We ran PET-OMAD-S+D3(BJ) (machine-learned potential) on RbK2Br3 (space group No. 1) and found that its average volume per atom is 34.6 A^3/atom.

We ran HSE on CaMgN12 (space group No. 22) and found that its average volume per atom is 12.3 A^3/atom.

We ran PET-OMat-S (machine-learned potential) on Sc4CNS2 (space group No. 10) and found that its average volume per atom is 14.9 A^3/atom.

We ran PBE0-1/3 on K2Li4SbAs (space group No. 25) and found that its average volume per atom is 25.2 A^3/atom.

When Mg4S3Te (space group No. 115) is calculated with r²SCAN+rVV10, the average volume per atom is 24.8 A^3/atom.

When Ba3SbClBr2 (space group No. 123) is calculated with r²SCAN, the average volume per atom is 43.8 A^3/atom.

We ran r²SCAN+SOC on TaMoAs2 (space group No. 164) and found that its average volume per atom is 16.7 A^3/atom.

We ran PET-OMAD-S (machine-learned potential) on Sr2NH (space group P-3m1) and found that its average volume per atom is 19.1 A^3/atom.

When B19 MoRh (space group Pmma) is calculated with PET-OMat-S (machine-learned potential), the average volume per atom is 14.7 A^3/atom.

When Cd3ZnTe2Se2 (space group C2) is calculated with PET-OMat-S (machine-learned potential), the average volume per atom is 31.2 A^3/atom.

When Al2PN (space group No. 123) is calculated with PET-OMAD-S (machine-learned potential), the average volume per atom is 12.5 A^3/atom.

When Ge2SeTe (space group No. 26) is calculated with r²SCAN+rVV10, the average volume per atom is 26.0 A^3/atom.